Simulation summary

formula, space group, method, density of states effective mass for electrons [m_e], electron effective density of states (Nc) at 300 K [cm^-3], energy of the next same-spin conduction band above the lowest conduction band [eV], hole effective mass [m_e], density of states effective mass of holes [m_e], effective density of states for holes at T = 300 K [cm^-3]
K2Hg2NiBr8, "C2/m, No. 12", r2SCAN+U+rVV10, 4.0, 2e+20, 0.16, 2.8, 5.6, 3.4e+20